First-principles data

At the ωB97X-D3(BJ) level, the gas-phase protolysis InF3 + (CH3)2NNH2 → In(CH3N(CH3)NH)F2 + HF shows a In-N distance (new bond in the first product) of 2.04 Å, a In-N Mayer bond order (new bond in the first product) of 1.09, a Hirshfeld charge on the In in the first product of 0.77 e, a H-F distance (new bond in the second product) of 0.93 Å and a H-F Mayer bond order (new bond in the second product) of 0.97.